Computed values

[HSE06] monoclinic CaCdAg4S4 (space group C2/m, no. 12): mean atomic volume = 20.5 Å^3/atom
[PBEsol] monoclinic LaAuO3 (space group P21/m, no. 11): static εr = 12.4
[SG4] monoclinic MgZnGe2As4 (space group Pc, no. 7): effective mass of electrons = 0.05 m₀
[r2SCAN+SOC] monoclinic Sc2CuAl3 (space group Cm, no. 8): electronic DOS in a window of about ±0.2 eV centered on the Fermi energy = 0.623 states/eV per atom
[rev-vdW-DF2] orthorhombic Zr2N (space group Pnnm, no. 58): mean atomic volume = 16.0 Å^3/atom
[PBEsol] trigonal In2Ga2NSb3 (space group P3m1, no. 156): formation enthalpy = 0.14 eV/atom
[r2SCAN] trigonal BaSrAu2P2 (space group P-3m1, no. 164), same cell size and shape as BaSrAg2P2: theoretical Eg = 0.00 eV
[r2SCAN-L] tetragonal SbTe (space group I4/mmm, no. 139): mean atomic volume = 32.2 Å^3/atom